{"compound": "molybdenum (110) (clean starting surface, added fluorine coverage 1.2 nm⁻²)", "system": "recoil ejection of MoF from the surface, kick along the outward normal to the group MoF as a whole with ligands that it shared with its neighbours, which has 10 Mo-Mo and 2 F-Mo bonds to the surface and whose Mo lies 1.48 Å below the highest atom, 0.84 nm² cell at 0 K", "method": "r2SCAN molecular dynamics", "remark": "not checked against measurements", "residual outward E_trans of escaped MoF (est., E_recoil = 9.008 eV) [eV]": 0.18, "residual outward E_trans of escaped MoF (est., E_recoil = 12.39 eV) [eV]": 3.67}